DFT results

The O atom (of those within 4 Å) whose 1s level changes most at an O vacancy (charge +2) in indium gallium oxide (amorphous, 3 In per 1 Ga) was studied in r2SCAN ΔSCF (remark: not checked against measurements; a learned potential made the glass; some sites include a lasting rearrangement of the glass), where its site-to-site variation (1σ) in the O 1s core-level shift across 16 sites equals 0.34 eV.